compound	system	theory	remark	molecular adsorption energy (negative if bound) [eV]
amorphous SiO₂ with 4.1×10¹⁴ OH/cm²	tetrakis(dimethylamido)molybdenum adsorbed on a full inhibitor layer of (dimethylamino)trimethylsilane (bound by SiMe3(NMe2) + H* → SiC3H9* + C2H7N; 2.8 per nm²), 1.45 nm² surface unit cell	ωB97M-V//r2SCAN+rVV10	not checked against measurements; one patch of a glass that a learned potential made; the slab has a lower form	-0.63